First-principles data

A Zn atom (bonded to 3 O and 1 H; to 3 O without the defect; 1.69 Å from the defect) at an O vacancy holding two H (charge +2; as one H on metal and a hydroxyl; the missing O was bonded to 2 Ga and 1 Zn; nearest metals Zn at 1.7 Å, Ga at 1.8 Å, Ga at 3.0 Å, Ga at 3.1 Å and Ga at 3.6 Å) in amorphous Ga-Zn oxide (Ga:Zn = 1:1) was studied in DFT (r2SCAN) (remark: not checked against measurements; a learned potential made the glass; includes a lasting rearrangement of the glass; without the cell's charged background, about 0.2 eV higher per unit of positive charge; with the core hole its sign may differ), where its Zn 1s binding energy shift in the initial-state approximation, relative to the Zn mean in the pristine film equals 1.45 eV and its initial-state contribution to the Zn 1s binding energy shift, referenced to the same atom with no defect present equals 0.68 eV.
A Zn atom (bonded to 3 O; to 4 O without the defect; 2.61 Å from the defect) at an O vacancy holding one H (charge +1; as H on metal; the missing O was bonded to 2 Ga and 1 Zn; nearest metals Ga at 1.9 Å, Ga at 2.0 Å, Zn at 2.6 Å, Zn at 3.0 Å and Zn at 3.4 Å) in amorphous ternary oxide containing gallium and zinc in a mole ratio of 1 to 5 was studied in DFT (r2SCAN) (remark: not checked against measurements; a learned potential made the glass; without the cell's charged background, about 0.2 eV higher per unit of positive charge; with the core hole its sign may differ), where its Zn 1s binding energy shift in the initial-state approximation, relative to the Zn mean in the pristine film equals 0.98 eV and its initial-state contribution to the Zn 1s binding energy shift, referenced to the same atom with no defect present equals 1.07 eV.
Within DFT (r2SCAN), a Zn atom (neighbours O at 1.92, 1.94 and 1.95 Å; H at 1.71 Å; nearest metal Zn at 2.92 Å; 1.71 Å from the defect) at interstitial H (charge -1; as H on metal; nearest metals Zn at 1.7 Å, Zn at 1.7 Å, Zn at 1.7 Å, Zn at 3.3 Å and Zn at 3.4 Å) in amorphous In-Zn oxide (In:Zn = 1:5) (remark: not checked against measurements; a learned potential made the glass; usually not the lowest form at this charge; without the cell's charged background, about 0.2 eV higher per unit of positive charge; with the core hole its sign may differ) is found to have a Zn 1s binding energy shift in the initial-state approximation, relative to the Zn mean in the pristine film of 0.01 eV and an initial-state contribution to the Zn 1s binding energy shift, referenced to the same atom with no defect present of -0.18 eV.
Within DFT (r2SCAN), a Zn atom (bonded to 4 O; 3.22 Å from the defect) at an O vacancy holding one H (charge -1; as H on metal; the missing O was bonded to 1 In, 1 Ga and 1 Zn; nearest metals Zn at 1.7 Å, Ga at 1.7 Å, In at 2.3 Å, In at 2.8 Å and Zn at 3.2 Å) in amorphous mixed oxide of indium, gallium and zinc in the atomic proportions 2:1:3 (remark: not checked against measurements; a learned potential made the glass; it may ionize in a larger cell; metals trap two of the electrons, and in HSE06 such forms are almost never as stable as charge +1; without the cell's charged background, about 0.2 eV higher per unit of positive charge; with the core hole its sign may differ) is found to have a Zn 1s binding energy shift in the initial-state approximation, relative to the Zn mean in the pristine film of -0.62 eV and an initial-state contribution to the Zn 1s binding energy shift, referenced to the same atom with no defect present of -0.18 eV.